## zinc blende Ge₀.₅Si₀.₅ (F4̄3m), W_Si, ordered structure, neutral charge state, 2 unpaired electrons, defect concentration 1×10²⁰ cm⁻³
HSE06 (partly with r²SCAN force constants) + T-matrix and Boltzmann transport results
remark: the same calculation in r2SCAN missed its lab check; leaves out scattering by the defect's spin or reorientation; from a small supercell, whose images affect the defect strongly; the real, disordered material conducts heat much less well
lattice thermal conductivity at 300 K (with only the defect's mass change): 45.2 W/(m K)
lattice thermal conductivity at 300 K (with only the defect's force-constant change): 62.9 W/(m K)

## cubic BAs (F-43m), Fe on B's site, neutral, 1 unpaired electron
PBEsol (partly with r²SCAN force constants) + T-matrix and Boltzmann transport results
remark: the same calculation in r2SCAN missed its lab check; leaves out scattering by the defect's spin or reorientation; rough, as it's largely extrapolated to long waves; rough, as its spin state depends on the k-points
lattice thermal conductivity at 300 K (1e21 defects/cm³): 15.2 W/(m K)

## 3C-CSi (F4̄3m), Se_C, defects of charge +2 at 1 × 10²⁰ cm⁻³, no scattering by free electrons or holes
r²SCAN + T-matrix and Boltzmann transport results
remark: this method missed its lab check on dopants that give free carriers; the defect's scattering is probably a little low; may not be converged in the phonon mesh
lattice thermal conductivity at 300 K (free paths limited by boundaries to 20 nm): 28.9 W/(m K)
lattice thermal conductivity at 300 K (free paths limited by boundaries to 100 nm): 60.8 W/(m K)
lattice thermal conductivity at 300 K (free paths limited by boundaries to 1000 nm): 99.5 W/(m K)

## beta-Si3N4 (P63/m), Mn on Si's site, charge -2, 5 unpaired electrons, no free-carrier scattering, 1e20 defects/cm³
PBEsol (partly with r²SCAN force constants) + T-matrix and Boltzmann transport results
remark: the same calculation in r2SCAN missed its lab check on dopants that give free carriers; the defect's scattering is probably a little low; leaves out scattering by the defect's spin or reorientation; may not be converged in the phonon mesh; this method makes the pure crystal's conductivity far too high
lattice thermal conductivity at 300 K (perpendicular to c): 48.9 W/(m K)
lattice thermal conductivity at 300 K (along c): 86.5 W/(m K)

## ZB AsGa, vanadium-for-gallium substitution, charge q = 0, 2S = 2
HSE06 (partly with r²SCAN force constants) + T-matrix and Boltzmann transport results
remark: the same calculation in r2SCAN missed its lab check; leaves out scattering by the defect's spin or reorientation; from a small supercell, whose images affect the defect strongly
lattice thermal conductivity at 300 K (1e17 defects/cm³): 46.2 W/(m K)
lattice thermal conductivity at 300 K (1e18 defects/cm³): 46.0 W/(m K)
lattice thermal conductivity at 300 K (1e19 defects/cm³): 44.7 W/(m K)
lattice thermal conductivity at 300 K (1e20 defects/cm³): 36.0 W/(m K)
lattice thermal conductivity at 300 K (1e21 defects/cm³): 18.0 W/(m K)

## rock salt MgO, Ce_Mg, defects of charge +2 at 1 × 10²⁰ cm⁻³, no scattering by free electrons or holes
PBEsol (partly with r²SCAN force constants) + T-matrix and Boltzmann transport results
remark: the same calculation in r2SCAN missed its lab check on dopants that give free carriers; the defect's scattering is probably a little low
lattice thermal conductivity at 300 K (free paths limited by boundaries to 20 nm): 15.0 W/(m K)
lattice thermal conductivity at 300 K (free paths limited by boundaries to 100 nm): 21.8 W/(m K)
lattice thermal conductivity at 300 K (free paths limited by boundaries to 1000 nm): 27.8 W/(m K)

## w-AlN, Ta_Al, neutral charge state, spin moment 2 μB, defect density 1×10²⁰ cm⁻³
r²SCAN + T-matrix and Boltzmann transport results
remark: this method missed its lab check; leaves out scattering by the defect's spin or reorientation
lattice thermal conductivity at 300 K (perpendicular to c): 102 W/(m K)
lattice thermal conductivity at 300 K (along c): 108 W/(m K)

## zinc blende GaP (F4̄3m), P vacancy, q = +1, without phonon-carrier scattering
HSE06 (partly with r²SCAN force constants) + T-matrix and Boltzmann transport results
remark: the same calculation in r2SCAN missed its lab check on dopants that give free carriers; the defect's scattering is probably a little low; rough, as it's largely extrapolated to long waves; a lower structure may have been missed; this charge state may not be the stable one; rough, as an atom is too loosely held to be harmonic
lattice thermal conductivity at 300 K (1e21 defects/cm³): 8.38 W/(m K)

## zinc-blende BN, copper on the boron site, 1×10²⁰ cm⁻³ of defects in the -2 charge state, neglecting phonon-carrier scattering
r²SCAN + T-matrix and Boltzmann transport results
remark: this method missed its lab check on dopants that give free carriers
lattice thermal conductivity at 300 K (with only the defect's mass change): 366 W/(m K)

## wurtzite BeO (P6₃mc), C_Be, defects of charge +2 at 1 × 10²⁰ cm⁻³, no scattering by free electrons or holes
PBEsol (partly with r²SCAN force constants) + T-matrix and Boltzmann transport results
remark: the same calculation in r2SCAN missed its lab check on dopants that give free carriers; the defect's scattering is probably a little low
lattice thermal conductivity at 300 K (perpendicular to c): 194 W/(m K)
lattice thermal conductivity at 300 K (along c): 189 W/(m K)

## sapphire (Al₂O₃), Znᵢ, charge state +2, free-carrier scattering neglected, directionally averaged
r²SCAN + T-matrix and Boltzmann transport results
remark: this method missed its lab check on dopants that give free carriers; the defect's scattering is probably a little low
lattice thermal conductivity at 300 K (1e17 defects/cm³): 39.5 W/(m K)
lattice thermal conductivity at 300 K (1e18 defects/cm³): 39.3 W/(m K)
lattice thermal conductivity at 300 K (1e19 defects/cm³): 37.8 W/(m K)
lattice thermal conductivity at 300 K (1e20 defects/cm³): 29.2 W/(m K)
lattice thermal conductivity at 300 K (1e21 defects/cm³): 14.7 W/(m K)

## cubic AlAs, Co_Al, charge state -1, 3 unpaired electrons, free-carrier scattering neglected, defect concentration 1 × 10²⁰ cm⁻³
HSE06 (partly with r²SCAN force constants) + T-matrix and Boltzmann transport results
remark: the same calculation in r2SCAN missed its lab check on dopants that give free carriers; the defect's scattering is probably a little low; leaves out scattering by the defect's spin or reorientation
lattice thermal conductivity at 300 K (free paths limited by boundaries to 20 nm): 8.09 W/(m K)
lattice thermal conductivity at 300 K (free paths limited by boundaries to 100 nm): 19.4 W/(m K)
lattice thermal conductivity at 300 K (free paths limited by boundaries to 1000 nm): 39.3 W/(m K)